DFT results

compound  symmetry  case  functional  remark  result
amorphous InGaZnO4 of low density (5.24 g/cm³)  -  O atom (bonded to 2 In and 1 Ga at 1.85 to 2.06 Å), defect-free, quenched sample 2  LAK on r²SCAN geometries  such values missed their lab check; a learned potential made the glass  ¹⁷O C_Q 4.76 MHz
a-Ta2O5 with an OH site density of 4.7 sites/nm²  -  reaction Mo(C6H6)2 → Mo(C6H6)* + C6H6, 1.27 nm² cell  HSE06-D3(BJ)//r²SCAN+rVV10  not checked against measurements; a structure isn't fully relaxed; one patch of a glass that a learned potential made; the slab has a lower form  ΔEr for non-interacting reactants going to non-interacting products 1.65 eV; E(separated products) − E(separated reactants), with the surface annealed 1.16 eV
Si(100)-(2×1) with one OH and one H coadsorbed on each dimer in a non-alternating arrangement along the row  -  Hf atom (bonded to 4 Cl, and to 2 O of the surface) of intact adsorbed HfCl4, coverage 0.85 per nm²  r²SCAN on r²SCAN+rVV10 geometries  less sure, as electrons probably drifted into a level that the hole pulls down  Hf Bader charge (core-hole state, incl. hole charge) 2.44 e; Bader electrons gained by the adsorbate upon core-hole creation (overestimates the charge transfer) 0.22
bare C54-TiSi2(001) versus amorphous HfO2 with 6.7 OH per nm²  -  initial uptake of MoO2Cl2 after the inhibitor pyridine (100 Pa; a full layer wherever it stays), precursor at 10 Pa  transition-state theory on optB88-vdW//r²SCAN+rVV10 (no better than guessing on published processes)  r2SCAN+rVV10 missed its lab check on sticking probabilities; first steps on ideal surfaces, not a film's selectivity; one patch of a glass that a learned potential made; the slab has a lower form; this approach missed its lab check on selectivity; uptake on TiSi2(001) is rough  log10 of the uptake rate on TiSi2(001) over that on HfO2 at 250 °C -0.3
cubic Sc2O3  -  H-on-O substitution  HSE06  this method missed its lab check  highest stable charge state 1 e; lowest thermodynamically stable charge state -1 e
N2 O1 Si2  #36  N-site vacancy neighboring an O-on-N antisite defect, charge +1, spin 1/2, about C1 symmetry, nucleus: Si with 1 O at 1.62 Å and 2 N at 1.71 to 1.73 Å, 3.31 Å from the atom with the most spin  DD-PBE0 on HSE06 geometries  this charge is never the stable one  atomic spin population (Voronoi partitioning) 0.161 electrons
the reaction H2* → 2 H* on Ru(10-15)  -  -  optB88-vdW//rev-vdW-DF2  the same calculation in rev-vdW-DF2 missed its lab check; it probably has a faster way to split  transition-state energy relative to the adsorbed reactant 0.12 eV; ETS relative to the gas-phase reactant -0.42 eV
hexagonal MoTe2  -  Bi-on-Te substitution  HSE06  spin-orbit coupling matters here, and is left out; may be too deep; not checked against measurements  charge-state transition level (-/0) referenced to the VBM 0.17 eV; charge-state transition level (-/0) under the CBM 1.04 eV
rock salt-type AlN:Sc (25% of cations)  -  stress-free, one quasi-random Al36Sc12N48 cell  r²SCAN+rVV10  the same calculation in HSE06 missed its lab check  computed band gap (counting any defect levels) 2.16 eV
gaseous InMeCl2  -  name: dichloro(methyl)indium  CCSD(T)//ωB97X-D3(BJ)  not checked against measurements  IP_vert 10.83 eV; first adiabatic ionization energy 9.95 eV; vertical EA 0.32 eV; adiabatic electron affinity 1.60 eV; negative-ion vertical detachment energy 2.62 eV
gaseous InH2(OiPr)  -  name: dihydrido(isopropoxo)indium  ωB97M-V without VV10//ωB97X-D3(BJ)  -  total dipole moment 1.56 D
methylated amorphous SiO2 (a model of SiOCH), with 2.8 Si-CH3 and 1.4 OH per nm²  -  reaction O-H* + AlMe2(OiPr) → O-AlMe(OiPr)* + CH4 (AlMe2(OiPr) = isopropoxodimethylaluminium), 1.45 nm² cell, gas at 10 Pa  transition-state theory on rev-vdW-DF2//r²SCAN+rVV10  this method missed its lab check on sticking probabilities; one patch of a glass that a learned potential made; the slab may have a lower form; with estimated vibrations  log10 of the net rate per site in s⁻¹ at 150 °C, for this reaction in the absence of competing ones 1.2; log10 of the net rate per site in s⁻¹ at 250 °C, for this reaction in the absence of competing ones 0.0; log10 of the net rate per site in s⁻¹ at 350 °C, for this reaction in the absence of competing ones -0.8; log10 of the net rate per site in s⁻¹ at 450 °C, for this reaction in the absence of competing ones -1.3
benzotriazole adsorbed on bare Ir(111)  -  coverage 0.98 per nm², intact  vdW-DF2  the same calculation in r2SCAN+rVV10 missed its lab check  binding energy to the surface (negative if bound) -0.16 eV
gas-phase reaction SiBrCl3 → SiCl3 + Br  -  -  r²SCAN+rVV10//PBE0-D3(BJ)  -  reaction enthalpy at 298 K 371.4 kJ/mol
amorphous multicomponent oxide with In, Ga and Zn cations in a mole ratio of 1:2:1  -  O atom (bonded to 1 In, 2 Ga and 1 Zn; 2.72 Å from the defect) at interstitial H (charge -1; as a hydroxyl; nearest metals In at 2.5 Å, In at 2.6 Å, In at 2.6 Å, Ga at 2.9 Å and In at 3.0 Å)  r2SCAN  not checked against measurements; a learned potential made the glass; it may ionize in a larger cell; metals trap two of the electrons, and in HSE06 such forms are almost never as stable as charge +1; includes a lasting rearrangement of the glass; without the cell's charged background, about 0.2 eV higher per unit of positive charge; with the core hole its sign may differ  initial-state contribution to the O 1s binding energy shift from the average over O atoms in the defect-free film 0.02 eV; O 1s binding energy shift without final-state effects, relative to the same atom in the absence of the defect -0.05 eV
clean W(110) surface  -  reaction [C2H5O]* + Mo(NtBu)2(NMe2)2 → NMe2* + [C2H5O]Mo(NtBu)2(NMe2) (Mo(NtBu)2(NMe2)2 = bis(tert-butylimido)bis(dimethylamido)molybdenum) at a full inhibitor layer of ethanol (bound by EtOH → C2H5O* + ½ H2; 6.7 per nm²), 1.48 nm² cell  optB88-vdW//r²SCAN+rVV10  not checked against measurements; a higher saddle may lie on the way; an inhibitor lifts off the surface, over an unknown barrier; from a constrained structure, not a true saddle  ΔETS (vs. separated reactants) 1.84 eV; surface reaction barrier starting from the adsorbed state 2.91 eV
CHCHCHCH(C)O(a) → CHCCHCH(C)O(a) + H(a) on the Mo(111) facet  -  -  optB88-vdW//rev-vdW-DF2  the same calculation in rev-vdW-DF2 missed its lab check  transition-state energy relative to the adsorbed reactant 0.92 eV
the gas-phase dissociative ionization e⁻ + LaH2(NH2) → LaH(NH2) + H⁺ + 2 e⁻  -  -  PBE0-D3(BJ)//ωB97X-D3(BJ)  not checked against measurements  thermochemical onset at 0 K 16.45 eV
silicon dangling bond backed by two Si and one Ge near the interface of HfO2/SiO2 on Si0.75Ge0.25(001) biaxially strained to Si  -  0.4 Å into the Si0.75Ge0.25 from interface 1, the upper (001) face of Si0.75Ge0.25 against SiO2, total charge 0, reaction: among the atoms of Si• + HF, a step that breaks Ge-Si, Hf-F and O-H and forms Si-F and Si-H  LC-ωPBE  one path at one site in one model; not checked against measurements  reaction energy 0.97 eV
amorphous In-Ga-Zn oxide (In:Ga:Zn = 3:2:1)  -  O atom (of a hydroxyl; neighbours Zn at 2.10 Å (which has 5 O), In at 2.30 Å (5 O), In at 2.47 Å (6 O), In at 2.58 Å (6 O); H at 0.975 Å; 0.97 Å from the defect) at interstitial H (charge -1; as a hydroxyl; nearest metals Zn at 2.3 Å, Ga at 2.5 Å, In at 2.7 Å, In at 2.7 Å and In at 2.7 Å)  r²SCAN ΔSCF  a learned potential made the glass; it may ionize in a larger cell; metals trap two of the electrons, and in HSE06 such forms are almost never as stable as charge +1; includes a lasting rearrangement of the glass; without the cell's charged background, about 0.2 eV higher per unit of positive charge  core-electron binding energy shift ΔCEBE of O 1s from the O mean in the defect-free film 0.41 eV
the product complex of the gas-phase protolysis Ti(N(CH3)2)4 + HCl → Ti(N(CH3)2)3Cl + HN(CH3)2  -  singlet  PW6B95-D3(BJ)//ωB97X-D3(BJ)  not checked against measurements  enthalpy relative to the separated reactants at 298 K -141.1 kJ/mol
breaking of the Si-Si bond in SiH2-SiH2 by HF2⁻ in water (amorphous silicon modeled as the ring SiH2(SiH2)3)  -  3 further explicit waters, etchant at 1 mol/L, associative path  ωB97M-V/SMD//B3LYP-D4  this method missed its lab check; the change with temperature is unreliable  activation free energy at 80 °C (largest rise from the reactants or any earlier minimum) 65.1 kJ/mol; base-10 logarithm of the per-bond Eyring rate in s⁻¹ at 80 °C and an etchant concentration of 1 mol L⁻¹ 3.2
gaseous SiMe3(OiPr)  -  name: isopropoxytrimethylsilane  ωB97X-D3(BJ)  -  energy of zero-point vibrations 5.738 eV
carbon-doped oxide (SiCOH) with two CH3 for every three Si (amorphous Si27C18O45H54 model)  -  reaction Si-O + HCl → Si-Cl + H-O of one molecule with one Si-O bond, at one 1.63 Å bond picked for a low transition state, with the attacked Si bonded to 3 O and 1 C, and the leaving O to 2 Si at an angle of 140° to the bond, in the product  r²SCAN+rVV10  the glass is a bond-switching model  partial charge of the attacked silicon from Bader analysis 3.07 e; q_Bader(leaving O) -1.46 e; q_Bader(Cl of the molecule) -0.77 e; Bader charge of the transferred hydrogen 0.64 e